Computed values

Formula & Symmetry & Case & Method & DOS within ~0.4 eV of E_F [states/eV per atom] \\
\hline
hexagonal molybdenum diboride & No. 194 & carbon-on-boron substitution (C_B) (site 2 of 3), C doping level: 12.5% & r2SCAN+rVV10 & 0.401 \\